Simulation summary

formula, symmetry, functional, CIELAB lightness L*, CIELAB a*, color parameter b*, CIELAB chroma C*
Ba2SbSe3, "Immm, No. 71", r2SCAN+rVV10, 54, 14, -6, 15
L10 PtZn, -, r²SCAN, 80, 1, 8, 8
Pt8Zn2Sb, C2/m, r²SCAN, 82, 0.00, 4, 4
Sc6Rh5Al7, P63/mcm, r²SCAN, 77, 2, 6, 7
AsGeV, "P4/nmm, No. 129", r²SCAN, 77, 1, 0.00, 1
Y2Zn3Ga2, C2/m, r²SCAN, 78, 1, 1, 1
Cu5IrSc6, "Cmmm, No. 65", r²SCAN, 70, 6, 13, 14
Al2Cu4TiZn, "I41/amd, No. 141", r²SCAN, 79, 1, -1, 1
TiVPtZn, F-43m, r²SCAN, 82, -1, 3, 3
K2N3, "Fdd2, No. 43", r2SCAN+rVV10, 59, -3, 23, 23
AsPd5Ta, "P4/mmm, No. 123", r²SCAN, 80, 3, 1, 3
Ca2Ge3MgZn4, "P-4m2, No. 115", r²SCAN, 77, 0.00, -1, 1
As3BaZnZr, "P21/m, No. 11", r2SCAN+rVV10, 65, 4, 4, 6
AlLaMg11, "C2/m, No. 12", r²SCAN, 90, 1, 1, 1
CuMgPtZn, "F-43m, No. 216", r²SCAN, 87, 4, 27, 27
Ba2Mg6Zn3, "P-62m, No. 189", r²SCAN, 84, 3, 3, 4
Ni8Ru, "I4/mmm, No. 139", r²SCAN, 86, 1, 1, 1
AuBi2Pd8, "Imm2, No. 44", r²SCAN, 82, 0.00, 5, 5
Cu12Sr, "I4/mmm, No. 139", r²SCAN, 83, 3, 5, 6
Al6TaTi, "P4/mmm, No. 123", r²SCAN, 78, -1, -4, 4
Hf3V8W, "P3m1, No. 156", r²SCAN, 83, 0.00, 0.00, 1
Ca2RhZn, "P21/m, No. 11", r²SCAN, 78, 2, 1, 2
In4LaScY2, "R-3m, No. 166", r²SCAN, 81, 0.00, 0.00, 1
AgAu, "I41/amd, No. 141", r²SCAN, 95, -10, 37, 39
Al5La3Ni, "P-62m, No. 189", r²SCAN, 80, 1, -2, 2
NaZn5, "P6/mmm, No. 191", r²SCAN, 86, 0.00, 1, 1
Ag4La, "I4/mmm, No. 139", r²SCAN, 84, -1, 18, 18
Ca3Ge4Pd4, "Immm, No. 71", r²SCAN, 79, -2, 5, 6
NiPt2Sc3, "P4/mmm, No. 123", r²SCAN, 72, 6, 21, 22
Ge2PdZr6, "P-62m, No. 189", r²SCAN, 79, -2, 5, 5
Al5Pd2Sr, "Immm, No. 71", r²SCAN, 78, 1, -3, 3
Al3Ca3Pd, "C2/m, No. 12", r²SCAN, 85, 0.00, 5, 5